When the etch step (*O)3Si(OH) + HF(g) + NH3(g) → (*O)2SiF(OH) + *OH + NH3(g) (HF breaking the Si-O back bond, with NH3 as the proton's relay) on a-SiO2 with 2.1 OSiMe3/nm² and 2.1 OH/nm² (initial d(Si-O) = 1.60, 1.61, 1.62, 1.65 Å at the reacting Si, 1.61 Å bond broken, cell area 1.45 nm²) is calculated with HSE06-D3(BJ)//r2SCAN+rVV10 (remark: not checked against measurements; one patch of a glass that a learned potential made; one site of one small amorphous model), the reaction energy (from the separated reactants to the separated products) is 0.86 eV, the reaction energy (from the separated reactants to the separated products, at the best site found) is -0.87 eV and the reaction energy (from the separated reactants to the adsorbed products, before desorption) is 0.27 eV. We ran PBEsol on a cluster of 5 Mo atoms on the bare GaN(10-10) surface (lowest-energy isomer identified, without surface reaction) (remark: the same calculation in r2SCAN+rVV10 missed its lab check; the intact adatom is only metastable) and found that its binding energy per atom against isolated adatoms (positive if bound) is 1.66 eV. We ran HSE06 ΔSCF on r2SCAN+rVV10 geometries on a surface Si atom (bonded to 3 Si, and to O of the adsorbate; 0.2 Å above the adsorbate-free surface's top heavy atom) beside reacted RuO4 (split into HO3Ru (with H from the slab, on Si) and O (on Si)) on H/Si(110) (1 ML, one H on each top Si) (surface concentration Γ = 0.80 nm⁻²) (remark: its lab check passed, but had no case like this; other products may be lower) and found that its core-level Si 2p3/2 binding energy (from the vacuum level of the adsorbate-free surface, calibrated to one measured line) is 104.70 eV and its core-level Si 2p3/2 binding-energy shift (relative to the substrate's own line) is 0.74 eV. When the reaction HBr(g) → Br(surface) + 1/2 H2(g) on initially bare CoSi2(111), ending in a Si-Co-Si trilayer, after adsorbing 16.4 Br per nm² (1.10 nm² cell) is calculated with r2SCAN+rVV10 (remark: not checked against measurements; a rebuilt layer, which a real surface needn't reach; r2SCAN+rVV10's magnetism here may be an artefact), the mean reaction energy (from zero up to this coverage) is -0.71 eV. When the transition state of the gas-phase protolysis WO2Cl2 + HN(CH3)2 → WO2(N(CH3)2)Cl + HCl (on the S = 0 spin surface) is calculated with ωB97X-D3(BJ), the H-Cl distance (forming bond) is 1.41 Å and the H-Cl Mayer bond order (forming bond) is 0.72. We ran r2SCAN-D4/SMD//B3LYP-D4 with no outer waters on the aqueous equilibrium [Te(C3H2O4)(OH)5]⁻ + C3H4O4 ⇌ [TeO(C3H3O4)2(OH)3]⁻ + H2O (ligand, in any protonation state: malonate) (remark: not checked against measurements, and ωB97M-V/SMD's mean absolute error on binding constants is 9.3 log units) and found that its log10 of the equilibrium constant at 25 °C is -4.5. We ran r2SCAN+rVV10 on rev-vdW-DF2 geometries on an ordered monolayer of the phosphonic acid C4H11O3P (R-PO(OH)2 → RPO3* + H2, R = butyl) on clean Al(111) single-crystal surface (areal density 4.15 nm⁻², 2-molecule supercell) (remark: not checked against measurements) and found that its work function of the uncoated surface is 4.15 eV. We ran r2SCAN on r2SCAN+rVV10 geometries on a surface N atom (bonded to 3 Ta, and to Hf of the adsorbate; level with the adsorbate-free surface's top heavy atom) beside the adsorbed product of the step N-H* + Hf(NMe2)4 → N-Hf(NMe2)3* + HNMe2 on θ-TaN(0001), with a full layer of NH in the places of the next N (surface concentration Γ = 1.12 nm⁻²) (remark: an idealized termination; the program warned about the relaxation's electronic state; the product may have lower forms) and found that its Bader charge of N (ground state) is -1.52 e and its Bader charge of N (with the core hole, counting its charge) is -1.32 e. We ran RPBE//rev-vdW-DF2 on *CH3CHNCH3 → *CH3CNCH3 + *H on Ni2Al3(10-11) (Al-terminated) (remark: not checked against measurements) and found that its reaction energy (each species adsorbed separately) is 0.20 eV. We ran r2SCAN on the recoil ejection of Ti from the surface of adsorbate-free rutile TiO2(110) (Ti atom 1.44 Å below the topmost atom, with 5 Ti-O bonds to the surface, recoil along the outward surface normal, 1.15 nm² cell, 0 K) (remark: not checked against measurements; the free atom's calculated spin isn't the real one's) and found that its frozen-atom removal energy (to take neutral Ti far away with every atom frozen) is 20.88 eV. When Pt migration by the vacancy mechanism in ZrSi2 (space group Cmcm) (on Zr's site, paired with a vacancy of Zr, axes c < a < b, rich limits set by the pure elements or spontaneous vacancies, ignoring other compounds) is calculated with PBEsol on r2SCAN geometries (remark: the same calculation in r2SCAN missed its lab check; diffusion in real samples may be far faster), the activation energy of diffusion with equilibrium vacancies (Zr-rich) is 7.08 eV and the activation energy of diffusion with equilibrium vacancies (Si-rich) is 4.80 eV. When the gas-phase silylation reaction Nb(CH3)3Cl2 + Si2H6 → Nb(SiH3)(CH3)2Cl2 + SiH3CH3 is calculated with PW6B95-D3(BJ)//ωB97X-D3(BJ) (remark: not checked against measurements), the reaction enthalpy at 298 K is -15.9 kJ/mol. We ran HSE06 on r2SCAN geometries on an O atom (bonded to 2 In and 2 Zn; 3.67 Å from the defect) at an O vacancy (charge 0; the missing O was bonded to 1 In and 3 Zn; nearest metals Zn at 1.7 Å, In at 1.8 Å, Zn at 2.1 Å, Zn at 2.2 Å and Zn at 3.2 Å) in amorphous In-Zn oxide (In:Zn = 1:5) (remark: such values missed their lab check; a learned potential made the glass; includes a lasting rearrangement of the glass) and found that its quadrupole coupling C_Q of ¹⁷O is 3.81 MHz. We ran LAK ΔSCF on r2SCAN geometries on the metal atom (of those within 4 Å) whose 1s level changes most at an O vacancy (charge +2) in amorphous 2:1:1 indium-gallium-zinc oxide (remark: not checked against measurements; a learned potential made the glass; some sites include a lasting rearrangement of the glass) and found that its scatter (1σ) of the core-level In 3d binding-energy shift (over 17 sites where that is In) is 0.38 eV. We ran HSE06 on a P vacancy with added H near the interface of Al2O3 on In-terminated InP(001) (2.0 Å into the InP from interface 1, the upper cation-terminated (001) face of InP against Al2O3) (remark: one site in one model; includes a wider rearrangement of the stack; the passivant doesn't stay bonded at the defect; its depth differs with its charge; not checked against measurements) and found that its binding energy (positive if bound) relative to a free H atom (Fermi level at the VBM of InP) is 2.72 eV and its binding energy (positive if bound) relative to a free H atom (Fermi level at mid-gap of InP) is 2.06 eV. We ran rev-vdW-DF2//r2SCAN+rVV10 on the etch step PF3(g) → F (on 1 In) + PF2 (on 1 As) (PF3 breaking its P-F bond) on adsorbate-free InAs(110) (1.57 nm² slab model) (remark: not checked against measurements; the saddle may be that of another motion) and found that its activation barrier (from the adsorbed state) is 0.56 eV, its transition-state energy (relative to the separated reactants) is 0.26 eV, its reverse barrier is 0.22 eV and its overall barrier (largest rise from any state to a later one) is 0.56 eV.